crystal	symmetry	theory	result	experiment
CuMo₃O₁₀·H₂O	Pnma	r²SCAN+U	energy above hull 36 meV/atom; density 4.20 g/cm³	-
Cs₂Mn(SeO₄)₂·6H₂O	P2₁/c	r²SCAN+U	energy above hull 0.0 meV/atom; density 3.03 g/cm³	density 3.008 g/cm³ (single crystal, 293 K)
C₁₅H₁₂Cl₂O₂	P1̄	r²SCAN+rVV10	energy above hull 187 meV/atom; cohesive energy 5.09 eV/atom; density 1.55 g/cm³	-
Sr(SH)2·2H2O	C2/m	r²SCAN+rVV10	energy above hull 24 meV/atom; cohesive energy 3.59 eV/atom; density 2.24 g/cm³	-